Computed values

* BaCaAl4O8 (space group Pm): mBJ hole effective mass m_h* harmonically averaged over directions 2.781 mₑ, median optical excitation energy 13.68 eV
* Rb2AgBiCl6 (space group I4/m): SG4 hole effective mass m_h* harmonically averaged over directions 0.565 mₑ
* AlInV2O8 (space group C2/m): GAM hole effective mass m_h* harmonically averaged over directions 2.131 mₑ, Voigt–Reuss–Hill shear modulus 52.17 GPa, E_VRH 131.6 GPa, highest Γ-point phonon frequency of the simulation cell 912.5 cm^-1, mixing energy relative to InVO4 and AlVO4 in the Cmcm structure -3.282 meV atom⁻¹, ν_VRH 0.261
* Sn3ZnO4 (space group Amm2), sheet, 1 layer: rVV10 hole effective mass m_h* harmonically averaged over directions 4.421 mₑ